{"compound": "the gas-phase dissociative electron attachment e⁻ + Ta(O)H → TaO⁻ + H", "method": "r²SCAN-D4//ωB97X-D3(BJ)", "remark": "not checked against measurements; a ground state's spin is unsure", "thermochemical threshold energy at 0 K [eV]": 1.88}
{"compound": "gas-phase dissociative electron attachment e⁻ + AlH2Ph → AlHPh + H⁻", "method": "B2GP-PLYP-D3(BJ)//ωB97X-D3(BJ)", "remark": "not checked against measurements", "thermochemical threshold energy at 0 K [eV]": 3.04}
{"compound": "gas-phase dissociative electron attachment e⁻ + PH2Me → PHMe + H⁻", "method": "ωB97M-V//ωB97X-D3(BJ)", "remark": "not checked against measurements", "thermochemical threshold energy at 0 K [eV]": 2.68}
{"compound": "gas-phase ion-pair formation e⁻ + SnMe3(OMe) → SnMe3⁺ + OCH3⁻ + e⁻", "method": "r²SCAN-D4//ωB97X-D3(BJ)", "remark": "not checked against measurements", "thermochemical threshold energy at 0 K [eV]": 8.27}
{"compound": "gas-phase ion-pair formation e⁻ + NbF4(NHMe) → NbF4⁻ + NHMe⁺ (rearranged) + e⁻", "method": "ωB97M-V//ωB97X-D3(BJ)", "remark": "not checked against measurements", "thermochemical threshold energy at 0 K [eV]": 7.52}
{"compound": "dissociative electron ionisation of an isolated MgH(NH2) molecule giving neutral Mg(NH2), H⁺ and 2 outgoing electrons", "method": "ωB97M-V//ωB97X-D3(BJ)", "remark": "not checked against measurements", "thermochemical threshold energy at 0 K [eV]": 16.56}
{"compound": "gas-phase ion-pair formation e⁻ + GaMe(NEt2) → Ga(NEt2)⁺ + CH3⁻ + e⁻", "method": "ωB97M-V//ωB97X-D3(BJ)", "remark": "not checked against measurements", "thermochemical threshold energy at 0 K [eV]": 8.20}
{"compound": "dissociative attachment process e + SnCl2Br → Cl + SnClBr⁻ in the gas phase", "method": "ωB97M-V//ωB97X-D3(BJ)", "remark": "not checked against measurements", "thermochemical threshold energy at 0 K [eV]": 0.24}
{"compound": "fragmentation of an isolated HfCl(NH3) molecule into HfCl⁻ and NH3 upon electron attachment", "method": "B2GP-PLYP-D3(BJ)//ωB97X-D3(BJ)", "remark": "not checked against measurements", "thermochemical threshold energy at 0 K [eV]": 0.82}
{"compound": "fragmentation of an isolated ZnCl(NH2) molecule into ZnCl⁻ and NH2 upon electron attachment", "method": "PBE0-D3(BJ)//ωB97X-D3(BJ)", "remark": "not checked against measurements", "thermochemical threshold energy at 0 K [eV]": 1.30}
{"compound": "BI⁺ formation from gas-phase BClI (e⁻ + BClI → BI⁺ + Cl + 2e⁻)", "method": "CCSD(T)//ωB97X-D3(BJ)", "remark": "not checked against measurements", "thermochemical threshold energy at 0 K [eV]": 12.81}
{"compound": "the gas-phase dissociative electron attachment e⁻ + NbO2Cl → NbOCl + O⁻", "method": "ωB97M-V//ωB97X-D3(BJ)", "remark": "not checked against measurements; unsure, as CCSD(T) disagrees", "thermochemical threshold energy at 0 K [eV]": 5.13}
{"compound": "the gas-phase dissociative ionization e⁻ + MoHF2 → MoF2⁺ + H + 2 e⁻", "method": "B2GP-PLYP-D3(BJ)//ωB97X-D3(BJ)", "remark": "not checked against measurements", "thermochemical threshold energy at 0 K [eV]": 11.36}
{"compound": "gas-phase dissociative electron attachment e⁻ + GeH2(NMe3) → GeH(NMe3)⁻ (as loosely held pieces) + H", "method": "B2GP-PLYP-D3(BJ)//ωB97X-D3(BJ)", "remark": "not checked against measurements", "thermochemical threshold energy at 0 K [eV]": 2.85}
{"compound": "the gas-phase dissociative ionization e⁻ + InH2(NMe3) → InH(NMe3)⁺ + H + 2 e⁻", "method": "ωB97M-V//ωB97X-D3(BJ)", "remark": "not checked against measurements", "thermochemical threshold energy at 0 K [eV]": 8.40}
{"compound": "dissociative attachment process e + MoOCl(OH) → Cl + MoO(OH)⁻ in the gas phase", "method": "PBE0-D3(BJ)//ωB97X-D3(BJ)", "remark": "not checked against measurements", "thermochemical threshold energy at 0 K [eV]": 3.47}
{"compound": "gas-phase dissociative electron attachment e⁻ + MoO2Cl2(py) → MoO2Cl(py)⁻ + Cl", "system": "py: pyridine", "method": "PBE0-D3(BJ)//ωB97X-D3(BJ)", "remark": "not checked against measurements", "thermochemical threshold energy at 0 K [eV]": 1.51}
{"compound": "gas-phase dissociative electron attachment e⁻ + TaCl4(NEt2) → TaCl3(NEt2) + Cl⁻", "method": "ωB97M-V//ωB97X-D3(BJ)", "remark": "not checked against measurements", "thermochemical threshold energy at 0 K [eV]": 0.13}
{"compound": "fragmentation of an isolated CuCl(NH2) molecule into CuCl⁻ and NH2 upon electron attachment", "method": "ωB97M-V//ωB97X-D3(BJ)", "remark": "not checked against measurements; the double hybrid and the other functionals disagree", "thermochemical threshold energy at 0 K [eV]": 1.00}
{"compound": "electron-attachment-induced cleavage of vapor-phase CoBr2 into neutral CoBr and the atomic bromine anion", "method": "r²SCAN-D4//ωB97X-D3(BJ)", "remark": "not checked against measurements", "thermochemical threshold energy at 0 K [eV]": 0.42}
{"compound": "gas-phase dissociative electron attachment e⁻ + Si(CH2tBu)Cl3 → SiCl3 + CH2tBu⁻", "method": "ωB97M-V//ωB97X-D3(BJ)", "remark": "not checked against measurements", "thermochemical threshold energy at 0 K [eV]": 3.82}
{"compound": "gas-phase ion-pair formation e⁻ + GaH3(thf) → GaH3⁻ + THF⁺ + e⁻", "system": "thf: tetrahydrofuran", "method": "ωB97M-V//ωB97X-D3(BJ)", "remark": "not checked against measurements", "thermochemical threshold energy at 0 K [eV]": 9.68}
{"compound": "dissociative electron ionisation of an isolated MoHCl2 molecule giving neutral MoCl2, H⁺ and 2 outgoing electrons", "method": "PBE0-D3(BJ)//ωB97X-D3(BJ)", "remark": "not checked against measurements", "thermochemical threshold energy at 0 K [eV]": 16.02}
{"compound": "gas-phase dissociative electron attachment e⁻ + Bi(OMe)2 → Bi(OMe)⁻ + OCH3", "method": "r²SCAN-D4//ωB97X-D3(BJ)", "remark": "not checked against measurements", "thermochemical threshold energy at 0 K [eV]": 0.84}
{"compound": "gas-phase dissociative electron attachment e⁻ + Mo(EtCp)(CO)2 → Mo(CO)2 + EtCp⁻", "method": "r²SCAN-D4//ωB97X-D3(BJ)", "remark": "not checked against measurements; a ground state's spin is unsure", "thermochemical threshold energy at 0 K [eV]": 2.62}
{"compound": "dissociative electron ionisation of an isolated SeBr2 molecule giving neutral SeBr, Br⁺ and 2 outgoing electrons", "method": "CCSD(T)//ωB97X-D3(BJ)", "remark": "not checked against measurements", "thermochemical threshold energy at 0 K [eV]": 13.62}
{"compound": "dissociative ionization of gaseous Ru(NH3) to Ru + NH3⁺ + 2 e⁻ by electron impact", "method": "CCSD(T)//ωB97X-D3(BJ)", "remark": "not checked against measurements; a ground state's spin is unsure; an atom's spin-orbit lowering may be too small", "thermochemical threshold energy at 0 K [eV]": 10.53}
{"compound": "gas-phase formation of the bare Ge⁺ ion via e⁻ + Ge(NH2) → Ge⁺ + NH2 + 2e⁻", "method": "r²SCAN-D4//ωB97X-D3(BJ)", "remark": "not checked against measurements", "thermochemical threshold energy at 0 K [eV]": 11.56}
{"compound": "formation of the CHFCl⁺/H⁻ ion pair in electron collisions with free CH2FCl molecules", "method": "B2GP-PLYP-D3(BJ)//ωB97X-D3(BJ)", "remark": "not checked against measurements", "thermochemical threshold energy at 0 K [eV]": 12.01}
{"compound": "the gas-phase dissociative electron attachment e⁻ + Al(CH2tBu)Cl2 → Al(CH2tBu)Cl⁻ + Cl", "method": "B2GP-PLYP-D3(BJ)//ωB97X-D3(BJ)", "remark": "not checked against measurements", "thermochemical threshold energy at 0 K [eV]": 3.54}
{"compound": "gas-phase dissociative ionization e⁻ + TaMeCl4 → TaMeCl3 + Cl⁺ + 2 e⁻", "method": "PBE0-D3(BJ)//ωB97X-D3(BJ)", "remark": "not checked against measurements", "thermochemical threshold energy at 0 K [eV]": 16.83}
{"compound": "gas-phase dissociative electron attachment e⁻ + HfCl3(OtBu) → HfCl2(OtBu) + Cl⁻", "method": "ωB97M-V//ωB97X-D3(BJ)", "remark": "not checked against measurements", "thermochemical threshold energy at 0 K [eV]": 1.74}